According to r2SCAN (Freysoldt), three-coordinate oxygen vacancy neighboring tin and strontium in a 3 nm HfO$_2$ film with a 2.6 nm SiO$_2$ underlayer has an E$_b$ of 2.80 eV, a memory window of 4.66 V, a log10 of the retention time in seconds of 4.84 and a log₁₀(t$_{erase}$/s) of -1.14.